Computed values

| compound | symmetry | method | mean density of states in a window of roughly ±0.2 eV centred on EF [states/eV per atom] | spin polarization near EF [%] | second-order elastic constant C11 [GPa] | second-order elastic constant C12 [GPa] | second-order elastic constant C44 [GPa] | maximum site-projected spin moment [Bohr magnetons] |
|---|---|---|---|---|---|---|---|---|
| ordered Ba0.5Sr0.5FeN3 | Fm-3m, #225 | PBEsol | 0.961 | 31.12 | 141.5 | 145.3 | 50.05 | 1.629 |